r2SCAN predicts that Mn7As2P2 [Amm2] has an average distance from As to its 8 nearest neighbors of 2.486 Å.